At the optB86b-vdW level, substitutional Re on the Mn site (ReMn) in MnFeSi2 (Fm-3m) (1 in 8) (remark: doubtful: it includes the strain energy of another functional's geometry) shows a ΔE_sub of 1.07 eV.